DFT (PBEsol) predicts that Ir5CoAl4 intermetallic (P4/mmm) (at 20 GPa) has a lattice parameter a of 2.906 angstrom, a cell parameter along the c axis of 14.63 angstrom, a mass per unit volume of 15.16 g/cc, a mean nearest-neighbour (NN) spacing of 2.506 angstrom, a minimum first-shell coordination distance d_min of Al of 2.489 angstrom and a maximum distance from Al to its first-shell neighbors of 2.965 angstrom.